Simulation summary

r2SCAN predicts that the (11-20) surface of CdHgZn3Te5 (R3m) (6.6 Å film) has a surface energy per unit area of 0.26 J m-2.
SevenNet-0 (machine-learned potential) gives the (11-20) surface of PdSr2Zn (#160) (6.6 Å film) a surface energy per unit area of 0.42 J m-2.
r2SCAN gives the (001) surface of GeMgTa (#129) (14.0 Å film) a surface energy per unit area of 0.92 J m-2.
HISS gives the (10-10) surface of Au5Sc (#189) (17.3 Å film) (remark: doubtful: it includes the strain energy of another functional's geometry) a surface energy per unit area of 1.11 J m-2.
HSE06 predicts that the (110) surface of Co2YZr (#123) (9.0 Å film) (remark: doubtful: it includes the strain energy of another functional's geometry) has a surface energy per unit area of 3.24 J m-2.
PBEsol predicts that the (100) surface of Y3GeTe2 (Immm) (4.2 Å film) has a surface energy per unit area of 0.98 J m-2.
PET-OMat-S (machine-learned potential) predicts that the (010) surface of InPt2SbSr (#11) (9.0 Å film) has a surface energy per unit area of 0.62 J m-2.
HSE06 predicts that the (110) surface of HfSeTi2 (#63) (9.9 Å film) (remark: doubtful: it includes the strain energy of another functional's geometry) has a surface energy per unit area of 2.01 J m-2.
HSE06 predicts that the (110) surface of CoHfScZn (#99) (6.7 Å film) (remark: doubtful: it includes the strain energy of another functional's geometry) has a surface energy per unit area of 1.79 J m-2.
SevenNet-0 (machine-learned potential) gives the (0001) surface of Cu3In2 (#164) (10.8 Å film) a surface energy per unit area of 0.46 J m-2.
EAM (force field) gives the (11-20) surface of Al2CuPtTi2 (#187) (6.5 Å film) a surface energy per unit area of 1.30 J m-2.
r2SCAN predicts that the (100) surface of HgS2TeZn2 (#44) (6.0 Å film) has a surface energy per unit area of 0.32 J m-2.
HSE12s predicts that the (11-20) surface of SrPt2Si (P6222) (4.1 Å film) (remark: doubtful: it includes the strain energy of another functional's geometry) has a surface energy per unit area of 1.22 J m-2.
PBEsol gives the (010) surface of La5NiTe2 (#55) (12.5 Å film) a surface energy per unit area of 0.82 J m-2.
PET-MAD-S 1.6+D3(BJ) (machine-learned potential) gives the (010) surface of Cd2SeTe2Zn (#36) (11.4 Å film) a surface energy per unit area of 0.40 J m-2.
PBEsol gives the (10-11) surface of Ge2Mg2Rh3 (#166) (7.2 Å film) a surface energy per unit area of 1.74 J m-2.
LDA predicts that the (10-11) surface of AlB2-type VB2 (P6/mmm) (15.6 Å film) (remark: doubtful: it includes the strain energy of another functional's geometry) has a surface energy per unit area of 2.66 J m-2.
PBEsol+U gives the (11-20) surface of SrMnF6 (R-3m) (7.1 Å film) a surface energy per unit area of 0.28 J m-2.
MACE-MPA-0 (machine-learned potential) gives the (001) surface of In2Te (C2/m) (6.2 Å film) a surface energy per unit area of 0.09 J m-2.
r2SCAN predicts that the (100) surface of Pd3Te2 (#63) (5.8 Å film) has a surface energy per unit area of 0.59 J m-2.
r2SCAN+D3(BJ)-ATM+SOC gives the (001) surface of N3Y2Zr2 (#12) (16.6 Å film) (remark: doubtful: it includes the strain energy of another functional's geometry) a surface energy per unit area of 1.98 J m-2.
r2SCAN gives the (110) surface of FeMgSc2 (#123) (11.0 Å film) (remark: doubtful: the cells may be in different spin or electronic states, so their differences needn't come from the stated change) a surface energy per unit area of 1.61 J m-2.
SevenNet-l3i5 (machine-learned potential) gives the (001) surface of GeNbTa (#62) (16.9 Å film) a surface energy per unit area of 1.83 J m-2.
PBEsol gives the (010) surface of α-tungsten diphosphide (7.9 Å film) a surface energy per unit area of 2.08 J m-2.
PBEsol predicts that the (110) surface of AlIrRhZn (#216) (10.5 Å film) has a surface energy per unit area of 2.27 J m-2.
MACE-MPA-0 (machine-learned potential) predicts that the (101) surface of BiO2Sc2 (#139) (7.0 Å film) has a surface energy per unit area of 0.60 J m-2.
MACE-MPA-0 (machine-learned potential) predicts that the (110) surface of ordered CoGa0.8Al0.2 (#123) (8.0 Å film) has a surface energy per unit area of 1.59 J m-2.
PET-MAD-S 1.6 (machine-learned potential) predicts that the (11-20) surface of MgCuP (P63mc) (3.9 Å film) has a surface energy per unit area of 1.14 J m-2.
HSE06 gives the (010) surface of B4Nb3 (#71) (4.9 Å film) (remark: doubtful: it includes the strain energy of another functional's geometry) a surface energy per unit area of 4.07 J m-2.
WC predicts that the (11-20) surface of HgInPSe (#160) (6.3 Å film) (remark: doubtful: it includes the strain energy of another functional's geometry) has a surface energy per unit area of 0.52 J m-2.
MEAM (force field) gives the (10-11) surface of CoCu6 (#166) (10.8 Å film) a surface energy per unit area of 1.44 J m-2.
SevenNet-0 (machine-learned potential) predicts that the (100) surface of Ni2Pd5 (#139) (6.7 Å film) has a surface energy per unit area of 1.53 J m-2.